Calculated properties

We ran HSE06 on r²SCAN geometries on an O atom (bonded to 4 In at 2.10 to 2.38 Å) in a-In-Ga-O (cation ratio In:Ga = 3:1) (defect-free, quenched sample 5) (remark: such values missed their lab check; a learned potential made the glass) and found that its ¹⁷O C_Q is -3.21 MHz.
When an O atom (bonded to 3 Ga; 3.37 Å from the defect) at interstitial H (charge +1; as a hydroxyl; nearest metals Ga at 2.4 Å, Ga at 2.5 Å, Ga at 2.6 Å, Ga at 3.0 Å and Ga at 3.4 Å) in a-In-Ga-O (cation ratio In:Ga = 1:5) is calculated with HSE06 on r²SCAN geometries (remark: such values missed their lab check; a learned potential made the glass), the ¹⁷O C_Q is 4.91 MHz.